Simulation summary

With r²SCAN+rVV10 with HSE06 band edges, we obtain for HfSSe on CdI2 an electron barrier from the lower sheet into the upper of -1.224 eV. With r²SCAN with HSE06 band edges, we obtain for a LaRh2/ZnO (10-10) Schottky contact (remark: this method failed its lab check) an electron barrier of -0.41 eV and a hole barrier of 2.91 eV. Calculations on P21/c NdCuS2(001) on P42/nmc ZrO2(101) with r²SCAN+rVV10 yield a work of separation of 0.97 J/m², a shortest distance across of 2.20 Å and an interface dipole of 0.52 eV. With HSE06, we obtain for P-4m2 AlInP2(112) [zincblende (110)] on I-42d CuAlSe2(110), fit 2 (remark: not checked against measurements) a valence offset (film less substrate) of 0.03 eV and a conduction offset (film less substrate) of -0.09 eV. With r²SCAN+rVV10 with HSE06 band edges, we obtain for the orthorhombic CaB2O4 (001)/cubic InP (110) interface a valence offset (film less substrate) of -2.50 eV and a conduction offset (film less substrate) of 3.34 eV. With r²SCAN with HSE06 band edges, we obtain for a LaZn4/Ge (111) Schottky contact (remark: this method failed its lab check) an electron barrier of 0.50 eV and a hole barrier of 0.16 eV. With r²SCAN+rVV10, we obtain for R-3m PdCoO2(01-12) on Cmcm Sr2Ta2O7(010) a shortest distance across of 1.95 Å and an interface dipole of 1.91 eV. With r2SCAN, we obtain for substitutional Pt on the Ti site at the C49-TiSi2(010)/Si0.5Ge0.5(001) interface (1.62×10¹⁴ per cm²) (remark: another sort of site lies lower; the Fermi level reaches a band edge; an idealized interface; this method failed its lab check) a shift of the electron barrier (doped less clean) of 0.16 eV.